First-principles data

Formula, Symmetry, Functional, Result
Ca₂PtZn, No. 123, r2SCAN, states at the Fermi level per eV per atom of its element (Ca 3d) 0.48; states at the Fermi level per eV per atom of its element (Pt 5d) 0.090; states at the Fermi level per eV per atom of its element (Zn 3d) 0.005
BaLa₄Mg₅, No. 123, r2SCAN, resistivity times mean free path along worst axis 28.8 ×10⁻¹⁶ Ω m²; spin polarisation of current 0.0 %